PtCo$_4$Ir(10$\bar{1}$0) slab (P$\bar{3}$m1), 4.5 Å thick film / GGA-PBEsol / average nearest-neighbour interatomic distance: 2.366 Å / slab thickness between the outermost nuclei: 3.194 Å / min. internuclear distance: 2.284 Å